{"formula": "Ni2Si", "sg": "No. 62", "case": "V_Si–C complex, C adjacent to 6 Ni, counting the cost of creating the vacancy, diamond as C source, pure Si as sink for the removed atom", "xc": "r2SCAN+rVV10 on rescaled r2SCAN geometries", "remark": "not checked against measurements", "solution energy E_sol excluding zero-point energy [eV]": 3.52}
{"formula": "V2N", "sg": "P-31m", "case": "Ru on V's site, rich limits set by the pure elements or spontaneous vacancies, ignoring other compounds", "xc": "optB86b-vdW on r2SCAN geometries", "remark": "not checked against measurements", "Ru impurity formation energy in the V-rich limit, referenced to bulk Ru [eV]": 2.03, "Ru impurity formation energy in the N-rich limit, referenced to bulk Ru [eV]": 0.38}
{"formula": "Mo atom inserted into amorphous Zr2Al2O7", "case": "charge state +3, EF at midgap, averaged over the lowest-energy site of each cell", "xc": "r2SCAN+rVV10 on r2SCAN geometries", "remark": "not checked against measurements; a learned potential made the glass", "E_sol vs. bulk Mo [eV]": 0.61, "solution energy relative to a free Mo atom [eV]": -5.37}
{"formula": "NiSi", "sg": "No. 62", "case": "point defect Li_Si, chemical potentials bounded by the elemental phases or spontaneous vacancy formation, competing compounds not considered", "xc": "PBEsol on r2SCAN geometries", "remark": "not checked against measurements", "Li impurity formation energy in the Ni-rich limit, referenced to bulk Li [eV]": -0.44, "Li impurity formation energy in the Si-rich limit, referenced to bulk Li [eV]": 0.74}
{"formula": "Bi atom inserted into amorphous Si3N4", "case": "charge state +3, EF at midgap, averaged over the lowest-energy site of each cell", "xc": "HSE06 on r2SCAN geometries", "remark": "not checked against measurements; a learned potential made the glass; the guest binds to a flaw of the glass in some cells", "solution energy relative to a free Bi atom [eV]": 2.38}
{"formula": "Al atom inserted into amorphous Al2O3", "case": "charge state +1, EF at midgap, averaged over the lowest-energy site of each cell", "xc": "PBEsol on r2SCAN geometries", "remark": "not checked against measurements; a learned potential made the glass; this method may prefer other sites", "E_sol vs. bulk Al [eV]": -0.44, "solution energy relative to a free Al atom [eV]": -4.25}
{"formula": "Al3Sc", "sg": "No. 221", "case": "point defect Ti_Sc, chemical potentials bounded by the elemental phases or spontaneous vacancy formation, competing compounds not considered", "xc": "DFT (r2SCAN)", "remark": "not checked against measurements", "Ti impurity formation energy in the Al-rich limit, referenced to bulk Ti [eV]": -1.61, "Ti impurity formation energy in the Sc-rich limit, referenced to bulk Ti [eV]": 0.35}
{"formula": "CuAl2", "sg": "No. 140", "case": "V_Cu–C complex, C adjacent to 5 Al, counting the cost of creating the vacancy, diamond as C source, pure Cu as sink for the removed atom", "xc": "RPBE on rescaled r2SCAN geometries", "remark": "not checked against measurements", "solution energy E_sol excluding zero-point energy [eV]": 1.85}